crystal & symmetry & system & functional & result \\
\hline
In3S4 & Cmmm & - & N12-SX & electronic density of states near the Fermi level (within about 0.2 eV) 0.116 states/eV per atom \\
CuLa4O7 & C2/m, monoclinic & pressurized to 20 GPa & vdW-DF3-opt2 & electronic density of states near the Fermi level (within about 0.4 eV) 0.057 states/eV per atom \\
Sc2CoGa2 & Amm2 & - & PBEsol & electronic density of states near the Fermi level (within about 0.2 eV) 0.690 states/eV per atom \\
Al6Si5 & R-3c, rhombohedral & - & HSE06 & calculated E_g (direct) 1.316 eV; directional harmonic mean hole mass ⟨1/m_h*⟩⁻¹ 0.341 m_e \\
GaNa4Cl5 & C2/m, monoclinic & +2% (001) biaxial strain & HSE06 & distance from Cl to its farthest first-shell neighbor 3.034 angstrom; lattice strain perpendicular to the (001) planes -1.442 % \\
InPt4Ce & F-43m, cubic & -2% (001) biaxial strain & HSE06 & energy relative to the unstrained structure 12.13 meV/atom; average in-plane stress (σ_xx + σ_yy)/2 (tensile > 0) -5.446 GPa \\
Au5CaGe2 & Immm, orthorhombic & - & r2SCAN & electronic density of states near the Fermi level (within about 0.2 eV) 0.303 states/eV per atom \\
NiBeMg5O8 & Immm, orthorhombic & - & PBEsol & electron effective mass m* 0.93 m_e \\